DFT results

GaY6Te3Se2 in C2/m, #12, temperature: 300
functional: Boltzmann equation in r2SCAN+rVV10
remark: without scattering by electrons; metallic, and in good metals electrons carry most of the heat; the lattice part leaves out scattering by electrons, so may be too high
directionally averaged lattice thermal conductivity κL at 300 K from the r2SCAN phonon BTE: 11.44 W m⁻¹ K⁻¹
r2SCAN BTE phonon thermal conductivity κph in the direction of poorest heat conduction at 300 K: 9.96 W m⁻¹ K⁻¹
anisotropy factor κ_lat(max)/κ_lat(min) at T = 300 K from the BTE with the r2SCAN meta-GGA: 1.32

Ir7La2 in R-3m, #166, (01-12)-oriented surface
functional: r²SCAN
surface energy σ: 1.92 J/m2

LaPd2Al3 in P6/mmm, (11-20) surface
functional: r²SCAN
surface energy σ: 1.45 J/m2

FeLi2I4 in Pnma, #62
functional: r²SCAN
volume: 32.4 Å³/atom

In2MgTe4 in R-3m, #166
functional: r2SCAN+rVV10
energy cost of exfoliation per unit area (ΔE_exf): 18.6 meV/Å²
E_exf (no vdW term): 3.85 meV/Å²

Ag2GeTe2Se in Cmc21
functional: HSE06 with spin-orbit coupling where it matters, at 300 K
hole density-of-states effective mass (HSE06): 2.14 m₀

K2Zn2O3 in P21/c
functional: HSE06
calculated E_gap: 3.10 eV

Bi3SbS6 in P2_1/m, #11, (10-1)-oriented surface
functional: r2SCAN+rVV10
surface energy σ: 0.34 J/m2